amorphous In-Ga-Zn oxide (In:Ga:Zn = 1:4:1), Ga atom (neighbours O at 1.79, 1.83 and 1.83 Å; H at 1.76 Å; nearest metal Ga at 3.16 Å; 1.76 Å from the defect) at an O vacancy holding one H (charge +1; as H on metal; the missing O was bonded to 3 Ga; nearest metals Ga at 1.8 Å, Ga at 2.0 Å, Ga at 2.5 Å, Ga at 3.4 Å and In at 3.6 Å) / HSE06 ΔSCF on r²SCAN geometries (remark: not checked against measurements; a learned potential made the glass; without the cell's charged background, about 0.2 eV higher per unit of positive charge) / core-level Ga 2p binding-energy shift (relative to its element's mean in the defect-free film): 0.38 eV